Calculated properties

| formula | space group | system | method | remark | result |
|---|---|---|---|---|---|
| BaGaAlSeS3 | Aem2 | - | DFT-PBEsol | - | V/N 25.7 Å3/atom |
| CrInMn2N | Cmmm | - | DFT (r2SCAN) | doubtful: the cell may not be fully relaxed | average DOS within approximately ±0.4 eV of the Fermi level 0.569 states/eV per atom; largest atomic spin magnetic moment 3.350 Bohr magnetons |
| Ba2Br2CN2 | C2/m | (010)-oriented surface, 6.9 Å slab | DFT (r2SCAN) | - | ionisation energy 4.59 eV |
| Mo3Se4Te4W | Pmm2 | neutral point defect Se_Te (next to 1 Mo and 2 W), periodic cell with 24 atoms | r2SCAN+rVV10 | - | calculated widest band gap in the vicinity of the Fermi level 0.890 eV; calculated gap between the highest occupied and lowest unoccupied levels 0.890 eV |